{"formula": "PdPt2Cu2", "sg": "No. 65", "xc": "r²SCAN", "DOS at EF with SOC [per eV per atom]": 0.81}
{"formula": "TiTa6Mo5", "sg": "Cmmm", "xc": "r²SCAN", "principal component of the electric field gradient at the titanium site [×10²¹ V/m²]": 0.32, "η of the EFG at Ti": 0.34, "abs(CQ) for Ti [MHz]": 1.90, "highest ν_NQR(Ti) [MHz]": 0.402}
{"formula": "Rb3MnH5", "sg": "No. 140", "xc": "r²SCAN", "elastic constant C11 [GPa]": 24.2, "elastic constant C12 [GPa]": 7.3, "elastic constant C13 [GPa]": 10.0, "elastic constant C33 [GPa]": 29.6, "elastic constant C44 [GPa]": 12.0, "elastic constant C66 [GPa]": 10.1}
{"formula": "Tl2BeSiTe4", "sg": "No. 121", "xc": "r2SCAN+rVV10", "ΔE(VB1–VB2) [eV]": 0.18}